Computed values

β-Ga2O3 (C2/m) with W on 1.67% of the Ga sites (6.3×10²⁰ cm⁻³), periodic array of neutral dopants, site beside 6 O, at the undoped r2SCAN lattice, site symmetry m, no spin-orbit coupling / LAK on r2SCAN geometries (remark: not checked against measurements; dopant states pin the Fermi level, so the carrier count is an estimate) / theoretical mean in-gap impurity-band position ⟨E_IB⟩ − E_VBM (majority spin): 3.00 eV / theoretical in-gap impurity band minimum above the VBM (majority spin): 2.99 eV / theoretical energy from the top of the valence band to the top of the majority-spin impurity band within the bandgap: 3.00 eV / fractional occupancy f of the majority-spin impurity band within the gap: 100 % / in-gap IB weight on W (majority spin, ↑): 80 % / contribution of the atoms neighboring W to the majority-spin in-gap impurity band: 9 %
Zr (space group P63/mmc), I1 stacking fault on (0001), under 2% tensile biaxial strain in the plane / RPBE on r2SCAN geometries (remark: not checked against measurements) / fault energy per unit area: 152 mJ/m²